First-principles data

Formula	Space group	Method	Remark	Result
stannous sulfide (SnS)	Cmc2<sub>1</sub>	HSE06+SOC	-	undoped Seebeck coefficient with scattering by density of states (900 K) -350 μV/K
C<sub>4</sub>H<sub>12</sub>AgNS<sub>5</sub>	Cc	r²SCAN and r²SCAN+rVV10	-	refractive indices for light polarised (at θ = 66° from z and φ = 0° from x) 1.756; refractive indices for light polarised (along b) 1.812; refractive indices for light polarised (at θ = 24° from z and φ = 180° from x) 2.028
Mg<sub>8</sub>N<sub>6</sub>Zn	P6<sub>3</sub>/mcm	r²SCAN+SOC	-	undoped Seebeck coefficient (a, 900 K) -561 μV/K; undoped Seebeck coefficient (c, 900 K) -862 μV/K
YbBa<sub>2</sub>SbO<sub>6</sub>	Fm-3m	r²SCAN	without LO-TO splitting	highest zone-center phonon frequency 753 cm-1